DFT results

With GGA-PBEsol, we obtain for the (10-10) face of zirconium(III) nitride (ZrN) (P6$_3$/mmc, hexagonal) (11.0 Å thin film) a surface energy σ of 2.41 J/m². With DFT-LDA, we obtain for aluminum-site tin in AlAsIn$_2$Sb$_2$ (P3m1, trigonal) (1/4 substitution) (remark: doubtful: it includes the strain energy of another functional's geometry) a substitutional energy of 0.64 eV. With PBE+D3(BJ), we obtain for selenium-site phosphorus (site 1 of 4) in SSeW (P3m1, trigonal) (1/12 substitution) a substitutional energy of 1.08 eV. Calculations on CN$_2$Nb$_2$Ta (P3m1, trigonal) with GGA-PBE yield a cell length a of 2.990 Å and a unit-cell parameter c of 8.625 Å.